1. amorphous InGaZnO₄ with a low mass density of 4.75 g cm⁻³, O atom (bonded to 3 In at 2.07 to 2.11 Å), no defects, quench #2: LAK on r2SCAN geometries (remark: such values missed their lab check; a learned potential made the glass) quadrupole coupling C_Q of ¹⁷O 4.38 MHz